At the DFT-PBEsol level, Zr diffusion along the Σ5 (310)[001] symmetric tilt grain boundary in bcc Mo (remark: the same calculation in r2SCAN missed its lab check) shows a migration barrier of the pair of substitutional Zr and a vacancy on Mo sites (along [001]) of 2.53 eV and a migration barrier of the pair of substitutional Zr and a vacancy on Mo sites (along [1-30]) of 2.70 eV.